Calculated properties

According to revPBE, a freestanding sheet of molybdenum diselenide has a work function φ of 4.91 eV.
At the LDA level, ScBi2FeO6 in R3, rhombohedral (remark: not the ground state) shows a maximum site-projected spin moment of 4.079 Bohr magnetons.
At the r2SCAN level, the (110) facet of Ti3Co2NiSi3 in Amm2, orthorhombic (t_film = 7.0 Å) (remark: doubtful: it includes the strain energy of another functional's geometry) shows a surface formation energy of 2.73 J/m^2.
At the PBE level, neutral antisite Pd on the Sn sublattice (Pd_Sn) in half-Heusler HfPdSn in F-43m, cubic (24-atom supercell, elemental reference states) (remark: doubtful: it includes the strain energy of another functional's geometry) shows a formation energy E_f of 1.90 eV.